1. Rb2BeSiTe4 (space group Fddd): r2SCAN+rVV10 volume 36.0 Å³ per atom
2. rubidium copper phosphide Rb<sub>5</sub>CuP<sub>2</sub> (space group R-3m): HSE06 calculated band gap 1.53 eV
3. Zr<sub>6</sub>BSb<sub>2</sub> (space group P-62m): r2SCAN absorption of a small sphere in water (400 to 700 nm) 14 μm²/μm³, absorption of a small sphere in water (700 to 1350 nm) 4.0 μm²/μm³
4. uranium zirconium antimonide U<sub>3</sub>ZrSb<sub>5</sub> (space group P6<sub>3</sub>/mcm): r2SCAN+rVV10 sizes of spin moments (with spin-orbit coupling, U) 2.38 μB
5. Y2Si (space group P-62m): r2SCAN colour CIELAB (L*) 75, colour CIELAB (a*) -2, colour CIELAB (b*) 3, colour CIELAB (C*) 4
6. La2AgC2 (space group C2/c): r2SCAN density 6.13 g/cm³
7. Sc6CoPt5 (space group Cmmm): r2SCAN states at Fermi level with spin-orbit coupling 0.43 per eV per atom, cohesive energy with spin-orbit coupling 5.68 eV/atom
8. ordered BaPt<sub>2</sub>Sn<sub>0.5</sub>Ge<sub>1.5</sub> (space group P-4m2): r2SCAN states at Fermi level with spin-orbit coupling 0.47 per eV per atom
9. Rb4Sr2TiAs4 (space group Cc): r2SCAN+rVV10 mean Bader charge (Rb) 0.71 e, mean Bader charge (Sr) 1.42 e, mean Bader charge (Ti) 1.47 e, mean Bader charge (As) -1.78 e
10. tantalum gallium germanide Ta<sub>5</sub>Ga<sub>2</sub>Ge (space group I4/mcm): r2SCAN bulk modulus 206 GPa
11. lanthanum rhodium zinc silicide LaRh<sub>2</sub>ZnSi (space group P4/nmm): r2SCAN nearest neighbours (Rh–Si) 2.40 Å, nearest neighbours (Rh–Zn) 2.61 Å, nearest neighbours (La–Rh) 3.07 Å
12. Ta3WCr8 (space group P3m1): r2SCAN field gradient Vzz (W) 0.48 ×10²¹ V/m², field gradient's asymmetry (W) 0.00
13. LaScNi<sub>10</sub> intermetallic (space group Pmmm): r2SCAN states at the Fermi level per eV per atom of its element (La 5d) 0.26, states at the Fermi level per eV per atom of its element (La 4f) 0.046, states at the Fermi level per eV per atom of its element (Sc 3d) 0.29, states at the Fermi level per eV per atom of its element (Ni 3d) 0.68
14. CuTiF6 (space group P-1): r2SCAN elastic constant (C45) -3.9 GPa, elastic constant (C46) 3.7 GPa, elastic constant (C56) 15.4 GPa
15. PdCu<sub>2</sub>Au intermetallic (space group Fm-3m): r2SCAN unscreened plasma energy of free electrons 6.65 eV, plasmonic quality −ε1/ε2 at 633 nm 0.67, sunlight absorbed by an opaque piece 30 %, daylight through a 10 nm film 32 %, mean interband ε2 from 800 to 2500 nm 26
16. bobjonesite (VO(SO<sub>4</sub>)·3H<sub>2</sub>O): r2SCAN+U+rVV10 shifted to the HSE06 gap refractive index at long wavelengths 1.62, electronic permittivity 2.63, refractive index at 589 nm 1.64, birefringence at long wavelengths 0.098, birefringence at 589 nm 0.105, Abbe number 55
17. Nb3Mo3Si2 (space group R32): r2SCAN volume 15.5 Å³ per atom
18. lanthanum platinum nitride La<sub>6</sub>Pt<sub>2</sub>N (space group P2<sub>1</sub>/c): r2SCAN electrons per atom (filled shells, N 2p) 3.9, band centre from the Fermi level (filled shells, N 2p) -3.19 eV
19. calcium tin sulfide Ca<sub>3</sub>Sn<sub>2</sub>S<sub>7</sub> (space group P6<sub>3</sub>): r2SCAN+rVV10 shifted to the HSE06 gap calculated onset above band gap 0.58 eV, onset of direct absorption at 10 per μm 3.69 eV, direct absorption at 589 nm 0.00 per μm, efficiency of an ideal solar cell 0.5 μm thick by direct absorption 3.6 %
20. La<sub>2</sub>In<sub>3</sub>Sn<sub>3</sub> intermetallic (space group Pmmm): r2SCAN interband ε2 (0.5 eV) 106, interband ε2 (0.75 eV) 67, interband ε2 (1 eV) 43, interband ε2 (1.25 eV) 34, interband ε2 (1.5 eV) 30, interband ε2 (2 eV) 19
21. MgHfIrGa intermetallic (space group F-43m): r2SCAN states at the Fermi level 0.42 per eV per atom
22. PtCu<sub>6</sub>Au<sub>3</sub> intermetallic (space group P2<sub>1</sub>/m): r2SCAN mean Bader charge (Pt) -0.49 e, mean Bader charge (Cu) 0.29 e, mean Bader charge (Au) -0.41 e
23. TaCl<sub>4</sub>F (space group I-4): r2SCAN+rVV10 shifted to the HSE06 gap onset of direct absorption at 1 per μm 4.37 eV, calculated onset above band gap 0.04 eV, onset of direct absorption at 10 per μm 4.53 eV, direct absorption at 589 nm 0.00 per μm, efficiency of an ideal solar cell 0.5 μm thick by direct absorption 0.0 %
24. C16H21ClNRu (space group P-1): r2SCAN+rVV10 electrons per atom (filled shells, C 2p) 2.8, band centre from the valence band top (filled shells, C 2p) -5.94 eV, electrons per atom (filled shells, Cl 3p) 5.6, band centre from the valence band top (filled shells, Cl 3p) -2.73 eV